DFT results

At the r2SCAN with independent particles and HSE06's gap, at long wavelengths level, Hg7Ga11Ge7P25 [P1] (gap: HSE06, wavelength: 827, thickness: 500) shows a long-wave refractive index by independent particles of 3.30 and a long-wave birefringence by independent particles of 0.032.
At the r2SCAN+rVV10 with independent particles and HSE06's gap, at long wavelengths level, LiAlS2 [Pmc21] (gap: HSE06, wavelength: 589, thickness: 500) shows a long-wave refractive index by independent particles of 2.04 and a long-wave birefringence by independent particles of 0.022.